Simulation summary

Task: estimate the DFT-PBEsol result for LiThNSe (R-3m) (+2.25% shear strain between [11-20] and [1-100]).
Answer: energy relative to the unstrained cell 1.267 meV/atom and shear stress 0.971 GPa

Q: What does SevenNet-0 (machine-learned potential) give for hexagonal Cu6GeSn (P-6m2, no. 187)?
A: The elastic constant C44 is 20.80 GPa, the Poisson's ratio (Hill average) is 0.416, the longitudinal speed of sound in a polycrystal is 4.063 km/s, the transverse speed of sound in a polycrystal is 1.538 km/s and the elastic Debye temperature is 217.3 K.

Q: What does DFT-PBEsol give for orthorhombic Ag2CdS4Si (Pmn21, no. 31)?
A: The transverse speed of sound in a polycrystal is 1.961 km/s and the elastic Debye temperature is 236.8 K.

Task: estimate the r2SCAN+D4 result for tetragonal AcInO4Sr (I4mm, no. 107).
Answer: mean electron effective mass 0.33 m_e

Task: estimate the HLE16 result for tetragonal CdP4Si2Zn (I-4, no. 82).
Answer: mean electron effective mass 0.35 m_e

Q: What does DFT-r2SCAN give for tetragonal Cs4GaI5 (I4, no. 79) (remark: without LO-TO splitting)?
A: The highest zone-center phonon frequency is 112 cm-1.

Task: estimate the GAM result for orthorhombic GaNi4Y (Cmmm, no. 65).
Answer: volume 14.5 Å³/atom

Q: What does DFT-HSE06 give for rhombohedral F6FeLi (R-3, no. 148) (on the lattice of LiOsF6)?
A: The lowest optical phonon at the zone centre (negative if imaginary) is 29.26 cm⁻¹.

Q: What does DFT-PBEsol give for tetragonal LaScSe2 (P4/mmm, no. 123) (on the lattice of YScSe2)?
A: The phonon-limited resistivity at 300 K is 33.2 μΩ cm.

Task: estimate the DFT-r2SCAN result for monoclinic Al2S2Te (Cc, no. 9).
Answer: static dielectric constant 8.6

Q: What does HSE06+D3 give for trigonal Al2Cd2S2Se3 (P-3m1, no. 164) (on the lattice of Mg2Al2S2Se3) (remark: without LO-TO splitting)?
A: The highest zone-center phonon frequency is 592 cm-1.

Q: What does DFT-HSE06 give for monoclinic Ge2Ru (C2/m, no. 12)?
A: The volume is 15.3 Å³/atom.

Q: What does r2SCANh give for antifluorite Mg2Ge (Fm-3m)?
A: The theoretical smallest direct gap is 2.127 eV.
Experiment gives Mg2Ge (Fm-3m) a smallest direct gap of 1.64 eV (antifluorite, E0 transition at k = 0, tentative assignment, electroreflectance).

Q: What does DFT-HSE06 give for tetragonal Cr3Sb8W (P422, no. 89) (-1.2% biaxial strain in the (110) plane)?
A: The theoretical band gap is 0.00 eV.

Task: estimate the vdW-DF-cx result for HfTi2S6 (P-31m) (-0.5% biaxial strain in the (0001) plane).
Answer: volume 19.5 Å³/atom

Q: What does vdW-DF3-opt1 give for rhombohedral Cd4MgSeTe4 (R3m, no. 160) (remark: doubtful: it includes the strain energy of another functional's geometry)?
A: The formation energy is -0.52 eV/atom.

Q: What does DFT-PBEsol give for monoclinic Ge3Se8Sn (C2, no. 5)?
A: The volume is 27.9 Å³/atom.

Q: What does B3LYP give for monoclinic BiSeBr (bismuth selenide bromide) (P21/m, no. 11) (+1.12% shear strain between [010] and [100])?
A: The theoretical band gap is 2.30 eV.
In experiments on unstrained BiSeBr (Pnma), the optical gap is 1.54 eV (light polarised E perpendicular to c).

Task: estimate the PET-OMat-S (machine-learned potential) result for hexagonal Cu5Pt (P-62m, no. 189).
Answer: formation energy -0.07 eV/atom

Task: estimate the r2SCAN-L result for trigonal C3Nb4Ta2 (P3m1, no. 156).
Answer: density of states within about 0.2 eV of the Fermi level 0.282 states/eV per atom

Task: estimate the WC result for rhombohedral BaIr2Pd (R3m, no. 160) (remark: doubtful: it includes the strain energy of another functional's geometry).
Answer: formation energy -0.10 eV/atom

Task: estimate the PET-OMat-S (machine-learned potential) result for orthorhombic GeIrNiSi (Pmn21, no. 31).
Answer: shear modulus (Hill average) 70.33 GPa, Young's modulus (Hill average) 184.7 GPa, Poisson's ratio (Hill average) 0.313, longitudinal speed of sound in a polycrystal 5.024 km/s, transverse speed of sound in a polycrystal 2.623 km/s and elastic Debye temperature 360.1 K

Task: estimate the DFT-r2SCAN result for tetragonal AlCaGa2Zn (I-4m2, no. 119) (+3% biaxial strain in the (001) plane, other dimensions held).
Answer: mean distance to the nearest neighbour 2.702 Å, shortest distance from Zn to its first shell of neighbours 2.621 Å and longest distance from Zn to its first shell of neighbours 2.621 Å

Task: estimate the HISS result for cubic La4O (Pm-3m, no. 221) (-0.8% biaxial strain in the (110) plane).
Answer: volume 28.7 Å³/atom

Q: What does PET-OMAD-S (machine-learned potential) give for tetragonal BIn2P3 (I-4m2, no. 119)?
A: The lowest optical phonon at the zone centre (negative if imaginary) is 53.69 cm⁻¹, the mean lattice thermal conductivity at 300 K is 13.64 W/(m K), the lattice thermal conductivity across the c axis at 300 K is 15.78 W/(m K) and the mean lattice thermal conductivity at 300 K with a single isotope of each element is 13.73 W/(m K).

Q: What does DFT-HSE06 give for trigonal CLaN2O2Y (P3m1, no. 156) (at 15 GPa)?
A: The lattice constant a is 3.712 Å, the lattice constant c is 8.045 Å, the density is 5.185 g/cm³, the mean distance to the nearest neighbour is 1.789 Å, the shortest distance from N to its first shell of neighbours is 1.211 Å and the longest distance from N to its first shell of neighbours is 1.214 Å.

Q: What does DFT-PBEsol give for orthorhombic Br5Ca2IK2 (Amm2, no. 38)?
A: The bulk modulus is 19 GPa.

Task: estimate the HSE03 result for rhombohedral LaOPZn (R-3m, no. 166) (-4.5% uniaxial strain along [11-20], other dimensions held).
Answer: lowest optical phonon at the zone centre (negative if imaginary) 78.01 cm⁻¹

Q: What does DFT-r2SCAN give for GaAl2P3 (Imm2) (+3% biaxial strain in the (001) plane)?
A: The volume is 21.0 Å³/atom.

Q: What does PBEsol+DMFT give for TiW3 (P2/m)?
A: The largest lasting moment of a d shell in the paramagnet is 0.170 μB, the largest instantaneous moment of a d shell is 1.597 μB and the mass enhancement of the quasiparticles is 1.079.

Task: estimate the DFT-r2SCAN result for rhombohedral Hf2In2N (R-3m, no. 166) (on the lattice of Ti2In2N).
Answer: mean distance to the nearest neighbour 2.367 Å and mean distance from the Hf site to its 3 nearest neighbours 2.184 Å

Q: What does AM05 give for rhombohedral ClLa2N (R-3m, no. 166)?
A: The density of states within about 0.2 eV of the Fermi level is 0.299 states/eV per atom and the mean Fermi velocity is 3.972 10⁵ m/s.